Calculated properties

We ran GGA-PBEsol on Pt₃Cu₂ (R-3m, rhombohedral) (at 12 GPa) (remark: without LO-TO splitting) and found that its highest zone-center phonon is 275 cm⁻¹.
When CsYHgBr₆ (P312, trigonal) (at 3 GPa) is calculated with r²SCAN, the lowest optical phonon at the zone centre (negative if imaginary) is -31.16 cm⁻¹, the mean electronic relative permittivity is 3.538, the long-wavelength refractive index (mean over directions) is 1.881 and the birefringence (extraordinary less ordinary index) is -0.084.
We ran HSE on Cd₄SSe₃ (Pmn2₁, orthorhombic) (at 4.5 GPa) and found that its lowest optical phonon at the zone centre (negative if imaginary) is 28.06 cm⁻¹.
We ran r²SCAN on GaBAs2 (R3m) (at 2.5 GPa) and found that its volume is 17.7 Å³ per atom.
When SbPO4 (Cmcm) is calculated with HSE, the calculated band gap is 5.00 eV.
We ran PET-MAD-S 1.6 (machine-learned potential) on Sc₂Au₂ZnCu (I4/mmm, tetragonal) and found that its shear modulus (Hill average) is 39.64 GPa, its Young's modulus (Hill average) is 105.6 GPa, its elastic constant C11 is 188.4 GPa, its elastic constant C12 is 40.39 GPa, its elastic constant C13 is 75.39 GPa and its elastic constant C33 is 191.9 GPa.
We ran HSE on Mg₄CdS₅ (I-4m2, tetragonal) and found that its electron effective mass is 0.27 electron masses.
When Rb₂CrF₅ (P4/mmm, tetragonal) is calculated with PBEsol+SOC, the largest spin moment on one atom is 2.764 μB and the largest orbital moment on one atom, in size is 0.031 μB.
When ScInN₂ (R-3m, rhombohedral) is calculated with vdW-DF-cx, the calculated band gap is 1.00 eV.
When AgGaSeTe (Cc, monoclinic) is calculated with MACE-MPA-0 (machine-learned potential), the bulk modulus is 40 GPa.
When InSbTe₃ (Cm, monoclinic) is calculated with HSE06+D3(BJ), the volume is 29.8 Å³ per atom.
We ran GGA-PBEsol on MgBeZn₂S₄ (R3m, rhombohedral) and found that its calculated smallest direct gap is 2.647 eV.
When SnGeO4 (Pnc2) is calculated with r²SCAN, the lowest optical phonon at the zone centre (negative if imaginary) is 158.2 cm⁻¹, the mean lattice thermal conductivity at 300 K is 11.86 W/(m K) and the mean lattice thermal conductivity at 300 K with a single isotope of each element is 12.09 W/(m K).
We ran r²SCAN on Ba₄H₄At₃I (I4mm, tetragonal) and found that its lowest optical phonon at the zone centre (negative if imaginary) is 47.32 cm⁻¹, its mean electronic relative permittivity is 4.470, its long-wavelength refractive index (mean over directions) is 2.114 and its birefringence (extraordinary less ordinary index) is 0.003.
We ran DFT-LDA on CoPdZn₁₀ (C2/m, monoclinic) and found that its volume is 12.5 Å³ per atom.
We ran RS-DDH on AlScN2 (C2/m) (+3% biaxial strain in the (100) plane, other dimensions held) and found that its calculated band gap is 1.92 eV.